Task: estimate the transition-state theory on rev-vdW-DF2//r2SCAN+rVV10 (no better than guessing on published processes) result for the initial uptake of tetraisopropoxohafnium after the inhibitor bis(dimethylamino)dimethylsilane (100 Pa; a layer with a one-molecule gap in each cell wherever it stays) on bare Cu(111) surface relative to amorphous SiO$_2$ with 4.1 OH nm⁻² (precursor pressure of 10 Pa) (remark: this method missed its lab check on sticking probabilities; first steps on ideal surfaces, not a film's selectivity; one patch of a glass that a learned potential made; the limits are for a further step that takes 1 s or no time; the slab has a lower form; this approach missed its lab check on selectivity; uptake on Cu(111) may be too high; uptake on SiO2 may be too high).
Answer: lower limit of log10 r$_{uptake}$(Cu(111)) − log10 r$_{uptake}$(SiO$_2$) at 150 °C -2.6, lower limit of log10 r$_{uptake}$(Cu(111)) − log10 r$_{uptake}$(SiO$_2$) at 250 °C -2.4, upper bound on log10 of the uptake-rate ratio, Cu(111) to SiO$_2$, at 150 °C 0.2 and upper bound on log10 of the uptake-rate ratio, Cu(111) to SiO$_2$, at 250 °C 0.8

Q: What does scalar-relativistic r2SCAN give for a single gas-phase pair of neutral Zr and Tl atoms (lowest electronic state found, unrestricted calculation)?
A: The ⟨S²⟩ at 2.4 Å is 8.76 and the ⟨S²⟩ at 2.6 Å is 8.76.

Q: What does r2SCAN + T-matrix and Boltzmann transport give for a rhenium atom occupying a germanium lattice site in zincblende Ge$_{0.5}$Si$_{0.5}$ (ordered cell, defect charge -1, scattering by free carriers not included) (remark: this method missed its lab check on dopants that give free carriers; the real, disordered material conducts heat much less well)?
A: The lattice thermal conductivity (LTC) with 1 × 10^17 defects/cm^3 at T = 300 K is 127 W/(m·K), the lattice thermal conductivity at 300 K for a defect concentration of 1 × 10¹⁸ cm⁻³ is 123 W/(m·K), the lattice thermal conductivity at 300 K for a defect concentration of 1 × 10¹⁹ cm⁻³ is 96.9 W/(m·K), the phononic thermal conductivity at 300 K with 1 × 10²⁰ defects per cubic centimeter is 48.1 W/(m·K) and the κ$_{lat}$(300 K) at a defect concentration of 1×10²¹ cm⁻³ is 16.3 W/(m·K).

Task: estimate the r2SCAN + SOC result for La$_3$Sn$_7$ (Cmmm, orthorhombic) (geometry optimized at the r²SCAN level, axis convention a < c < b).
Answer: specific Sharvin conductance, (111) plane 0.289 ×10¹⁵ S/m²

Q: What does RPBE ΔSCF on r2SCAN+rVV10 geometries give for a C atom (bonded to 3 H and O; one of 3 alike) of gaseous trimethoxy(propyl)silane (Si(nPr)(OMe)3) (isolated, in vacuum)?
A: The C 1s photoelectron peak position on a vacuum-referenced binding-energy scale calibrated with one experimental line is 291.99 eV and the shift in C 1s core ionisation energy relative to carbon attached to 4 H in CH$_4$ gas is 1.15 eV.

Task: estimate the PBE0-D3(BJ)//ωB97X-D3(BJ) result for the gas-phase ion-pair formation e⁻ + GaMe2(NMe3) → GaMe2⁻ + NMe3⁺ + e⁻ (remark: not checked against measurements).
Answer: thermochemical threshold at 0 K 7.39 eV

Q: What does rev-vdW-DF2 give for a 2-atom Ti cluster on hydroxylated α-Al2O3(0001), with 15.3 bridging OH per nm² (lowest form found, including any reaction with the surface) (remark: the same calculation in r2SCAN+rVV10 missed its lab check; it reacts with the surface, and a lower structure may well be missing)?
A: The energy per atom to break the cluster up completely into isolated adatoms on the surface is 2.06 eV, the excess energy per atom relative to the bulk metal is 1.86 eV and the energy released per atom on forming the adsorbed cluster from free gas-phase atoms (positive if exothermic) is 3.53 eV.

Q: What does r2SCAN+rVV10 give for the reaction Si-C + HF → Si-F + H-C of one molecule with one Si-C bond in carbon-bridged OSG (SiCOH) with bridging CH$_2$:O = 1:3 (model Si$_{32}$C$_{16}$O$_{48}$H$_{32}$) (transition state of attack on Si (linked to 2 O, 2 C) with C leaving (linked to 2 H, 2 Si, at 105°/109°/118° to the bond), for one representative linkage of 1.85 Å) (remark: the glass is a bond-switching model)?
A: The imaginary vibrational frequency with the remaining glass atoms frozen is 562 cm⁻¹, the separation between the Si under attack and the departing C is 2.10 Å, the distance from the molecule-derived F to the attacked Si site is 1.95 Å, the F–H distance (F from the molecule, H the transferred atom) is 1.30 Å and the d(C_leaving–H_transferred) is 1.25 Å.

Q: What does PBE0-D3(BJ) give for gaseous GeCl4(NCMe) (NCMe: acetonitrile)?
A: The dipole moment μ is 3.46 D, the HOMO level is -9.45 eV, the theoretical HOMO–LUMO gap is 7.00 eV, the E$_{ZPVE}$ is 135.8 kJ/mol, the S°(298 K) is 489 J/(mol K) and the harmonic IR peak position of the most intense band is 450 cm⁻¹.

Q: What does LDA give for perovskite SrTiO3 with 1 Y for Ti and 1 Ta for Ti in 8 formula units (lowest arrangement found, stress-free, space group P1, pseudocubic axes a ≤ b ≤ c, single domain at 0 K and fixed strain) (remark: the same calculation in r2SCAN+rVV10 missed its lab check; seems to include a switch that may be irreversible; the cell is polar, so this may be a frozen ferroelectric's response; omits the quantum motion that keeps real SrTiO3 non-polar)?
A: The relative permittivity ε$_r$ in the b direction from the D–E chord between ±1 MV/cm is 222, the induced polarization ΔP$_b$ at 1 MV/cm (E ∥ b, polarity with the weaker response) is 5.28 μC/cm2, the b-axis energy storage density (ESD) at 1 MV/cm in the stiffer sense is 2.46 J/cm³, the induced polarisation along the b axis at 1 MV/cm (softer polarity) is 33.94 μC/cm2 and the stored energy density U under an electric field of 1 MV/cm in the more polarizable sense along b is 3.70 J/cm³.

Task: estimate the HSE06 ΔSCF on r2SCAN+rVV10 geometries result for a C atom (in C6H15O3Si; bonded to 3 H and C; one of 3 alike) of the adsorbed product of the step N-H* + Si(OEt)4 → N-Si(OEt)3* + EtOH on (0001) surface of β-Si$_3$N$_4$ with NH$_2$ and NH coverages of 6.0 and 6.0 nm⁻² (coverage 0.67 × 10¹⁴ cm⁻²) (remark: not checked against measurements; the product may have lower forms).
Answer: core-level C 1s binding-energy shift (relative to C bonded to 3 H and C in gaseous Si(OEt)4) -1.11 eV

Task: estimate the r2SCAN+rVV10 result for GaCl3 adsorbed on bare amorphous InGaZnO4 (coverage 0.86 per nm², intact) (remark: partly dissociated, with a bond stretched by over 18%; one small patch, and a learned potential made the glass).
Answer: shortest adsorbate–surface Cl–In distance 2.61 Å, shortest adsorbate–surface Cl–Zn distance 2.23 Å, shortest adsorbate–surface Ga–O distance 1.91 Å and largest adsorption-induced change in Ga-Cl bond length 0.422 Å

Q: What does r2SCAN+rVV10 give for regular zinc-oxygen bond near the interface of amorphous HfO$_2$ on amorphous InGa$_3$Zn$_2$O$_8$ (0.3 Å into the amorphous HfO2 from interface 1, total charge 0, reaction: Zn-O + H2 → Zn-H + H-O) (remark: one path at one site in one model; the bonds that change differ from those named; the end differs between HSE06 and r2SCAN; not checked against measurements)?
A: The final-state energy on the reaction path, measured from the unreacted neutral site and isolated H$_2$ is 0.45 eV.

Task: estimate the r²SCAN result for an In atom (bonded to 5 O; 2.36 Å from the defect) at an O vacancy (charge +2; the missing O was bonded to 1 In, 1 Ga and 2 Zn; nearest metals Zn at 1.9 Å, In at 2.4 Å, Zn at 2.8 Å, Ga at 2.8 Å and Ga at 3.6 Å) in a-InGaZnO (In:Ga:Zn = 2:1:1) (remark: such values missed their lab check, which had only other elements; a learned potential made the glass; includes a lasting rearrangement of the glass; the sign means little, as η is near 1).
Answer: ¹¹⁵In quadrupole coupling C_Q (eQV_zz/h) 251 MHz and asymmetry η$_Q$ of the quadrupole coupling tensor 0.94

Task: estimate the PBE0-D3(BJ)/SMD//B3LYP-D4 with 12 explicit outer waters result for [Sn(OH)$_4$(H$_2$O)$_2$](aq) + C$_2$H$_2$O$_4$ ⇌ [Sn(C$_2$O$_4$)(OH)$_2$(H$_2$O)$_2$](aq) + 2 H$_2$O (ligand, in any protonation state: oxalate) (remark: not checked against measurements, and ωB97M-V/SMD's mean absolute error on binding constants is 1.8 log units).
Answer: log K at 25 °C 8.2

Q: What does RPBE//rev-vdW-DF2 give for Ti(NH$_2$)I$_2$(a) → Ti(NH)I$_2$(a) + H(a) on TiN(100)-N/Ti (remark: this method puts whole depositions too far uphill)?
A: The reaction energy with each species adsorbed separately is 0.34 eV.

Q: What does scalar-relativistic MP2 give for an isolated pair of neutral He and Zn atoms (lowest electronic state found, relative to the separate atoms) (remark: not checked against measurements)?
A: The pair interaction energy at an interatomic distance of 0.25 Å is 792.1 eV, the pair interaction energy at an interatomic distance of 0.3 Å is 512.0 eV, the pair interaction energy at an interatomic distance of 0.35 Å is 346.5 eV, the pair interaction energy at an interatomic distance of 0.4 Å is 244.4 eV, the pair interaction energy at an interatomic distance of 0.45 Å is 178.8 eV and the pair interaction energy at an interatomic distance of 0.5 Å is 134.5 eV.

Task: estimate the HSE06 (relaxed in HSE06) result for F_i defect in amorphous In-Ga oxide, cation ratio In:Ga = 1:1 (site of a threefold-coordinated fluoride anion at charge -1, F–In distances of 2.17, 2.18 and 2.24 Å, Fermi energy at the conduction band edge, with respect to ½F$_2$) (remark: a learned potential made the glass; not checked against measurements; one site in one model).
Answer: defect formation energy, q = -1 -2.98 eV

Task: estimate the PBE0-D3(BJ)//ωB97X-D3(BJ) result for dissociative electron ionisation of an isolated SnCl$_2$I molecule into SnCl$_2$⁺, atomic iodine and 2 outgoing electrons (remark: not checked against measurements).
Answer: thermochemical threshold at 0 K 10.75 eV

Task: estimate the r²SCAN result for a vacancy on the Ga sublattice of β-gallium(III) oxide (C2/m, monoclinic) (tetrahedral gallium position, defect charge -3) (remark: a lower structure may have been missed; this charge state may not be the stable one).
Answer: vacancy–O distance (2 nearest O atoms) 1.93 Å, separation between the vacant lattice site and its 3rd nearest oxygen atom 1.99 Å and radial distance r from the vacancy to its 4th nearest oxygen atom 2.03 Å

Q: What does HSE06 give for a Pt vacancy in a stack of amorphous HfO2 between Pt(111) electrodes (in the electrode's outer plane at interface 1, at a site bonded to 1 O + 9 Pt, 9.9×10¹³ per cm²) (remark: one site in one model; run without spin; a hybrid's energy for a metal is a doubtful reference; not checked against measurements)?
A: The formation energy at the electrode's Fermi level (against fcc Pt) is 0.81 eV.

Task: estimate the ωB97M-V without VV10//ωB97X-D3(BJ) result for gaseous LaCl2(OiPr) (name: dichloro(isopropoxo)lanthanum).
Answer: molecular dipole moment 4.36 D

Q: What does r2SCAN+rVV10 give for an unsupported (0001) nanosheet of 6 cation layers taken from the wurtzite polymorph of AlN (P6_3mc) (3 H⁺ on the negative surface balanced by as many OH⁻ on the positive surface, adsorbed in a 33 Å² (2×2) cell) (remark: not checked against measurements)?
A: The average net cation charge from Bader analysis in cation layer 1, counted from the face with positive bound charge is 2.44 e, the average net cation charge from Bader analysis in cation layer 2, counted from the face with positive bound charge is 2.42 e, the average net cation charge from Bader analysis in cation layer 3, counted from the face with positive bound charge is 2.41 e, the average net cation charge from Bader analysis in cation layer 4, counted from the face with positive bound charge is 2.41 e, the average net cation charge from Bader analysis in cation layer 5, counted from the face with positive bound charge is 2.41 e and the average net cation charge from Bader analysis in cation layer 6, counted from the face with positive bound charge is 2.41 e.

Task: estimate the PBE0-D3(BJ) result for the gas-phase reaction ZrCl3(NEtMe) → ZrHCl3 + MeN=CHMe (remark: not checked against measurements).
Answer: ΔH(298 K) of reaction 225.5 kJ/mol and molar reaction entropy Δ_rS_m at 298 K and 1 bar 165 J/(mol K)